First-principles data

We ran DFT (PBEsol) on WN2 [R-3m] and found that its θD^el is 397.6 K. We ran DFT (PBEsol) on Ag₅Ta [C2/m] and found that its θD^el is 257.1 K. When Ta4Mo3Ir [Pmmm] is calculated with HSE06 hybrid DFT, the θD^el is 347.2 K. We ran vdW-DF2 on LiSr2AuO4 [P4/mmm] and found that its θD^el is 336.4 K. When MgNi2Al [P4/mmm] is calculated with r2SCAN meta-GGA, the θD^el is 453.9 K. When BiLiO₂ [P2₁/m] is calculated with rev-vdW-DF2, the θD^el is 267.1 K. When ZrCdN₂ [I4₁/amd] is calculated with DFT (PBEsol), the θD^el is 475.5 K. We ran r2SCAN meta-GGA on Os3Pd4 [C2/m] and found that its θD^el is 381.0 K. When CdLaPS [R3̄m] (cell parameters taken from LaZnPS) is calculated with DFT (PBEsol), the θD^el is 281.3 K. When strontium orthosilicate [I4/mmm] is calculated with DFT (PBEsol), the θD^el is 577.4 K. We ran r2SCAN meta-GGA on ordered Ge₀.₅Si₀.₅O₂ [Cmmm] and found that its θD^el is 945.5 K. We ran r2SCAN meta-GGA on PtHfGe [Pnma] (cell parameters taken from WPtGe) and found that its θD^el is 340.0 K. When LuKTe₂ [P6₃/mmc] is calculated with r2SCAN meta-GGA, the θD^el is 189.0 K. When SnCdTe₂ [P4/mmm] is calculated with DFT (PBEsol), the θD^el is 198.8 K. When IrAsF₆ [R3̄] is calculated with r2SCAN meta-GGA, the θD^el is 272.0 K. When InIrS₄ [P2/m] is calculated with DFT (PBEsol), the θD^el is 303.2 K.